DFT results

crystal  symmetry  case  theory  result
WMo$_{5}$(100) surface  P2/m  8.1 Å thin film  r²SCAN  density of states within about 0.2 eV of the Fermi level 0.735 states/eV per atom
Rb2TeBr3Cl3  Fmm2  -  HSE03  calculated band gap 2.4 eV